First-principles data

compound; symmetry; system; functional; remark; result
Nb5Te4; No. 87; neutral interstitial Nb, 27-atom cell; DFT-PBEsol; -; largest displacement of a host atom 0.328 Å
ScTaMo4; F-43m; Ti substituting for Ta, 1 in 4; DFT-PBE; -; "lattice constant a 7.502 Å; average nearest-neighbor distance at the 16-coordinate dopant site 3.146 Å; ΔV_atom/V_atom 0.021 %"
TaFeP; Pnma; (010) surface, 7.1 Å film; DFT-PBEsol; doubtful: it includes the strain energy of another functional's geometry; surface energy per unit area 3.25 J m-2
A15 Mo3Ga; Pm-3n; Zn substituting for Ga, 25% Zn; DFT-r2SCAN; -; N(E) within ~0.4 eV of E_F 0.415 states/eV per atom